{"compound": "free-standing Hf0.5Zr0.5O2 slab (parent phase: polar orthorhombic Pca21, orientation: (111), cation layers: 3)", "system": "polar axis c, Hf and Zr in alternate planes, with 4 × (O replaced by 2 F) on each face per 45 Å² cell", "method": "LDA on r²SCAN+rVV10 geometries", "remark": "not checked against measurements; includes the effect of the field from its faces' net charge; it may have no barrier to the lower form; only metastable", "excess energy over the bulk monoclinic (P21/c) polymorph and free HF and H2O molecules at 0 K [meV per cation]": -430.0}